compound & space group & case & method & result \\
\hline
CsCu(SO4)2 & C2/m & - & r2SCAN+U & cell volume per atom 14.8 Å³ per atom \\
AgInTeSe & No. 24 & - & HSEsol & calculated E$_{g}$ 0.89 eV \\
AlTaCl$_{8}$ & No. 63 & - & HSE & calculated E$_{g}$^dir 3.92 eV; calculated fundamental gap including spin–orbit effects 3.84 eV \\
In$_{2}$SbSe & No. 123 & (210) surface plane & RPBE & workfunction 4.32 eV \\